At the r²SCAN+rVV10 level, a defect chalcopyrite HgIn2Te4(110) slab (remark: may be polar) shows an E_surf of 0.48 J m⁻².
At the r2SCAN level, a Ti2GaGe3(115) slab (space group Amm2) shows an E_surf of 1.38 J m⁻².